Simulation summary

We ran DFT-r2SCAN on an O atom (bonded to 2 In and 1 Ga at 1.81 to 2.37 Å) in amorphous InGaZnO<sub>4</sub> with a low mass density of 4.75 g cm⁻³ (defect-free quenched configuration #2) (remark: such values missed their lab check; a learned potential made the glass) and found that its ¹⁷O quadrupolar coupling constant C_Q is -4.24 MHz and its electric field gradient asymmetry parameter is 0.86.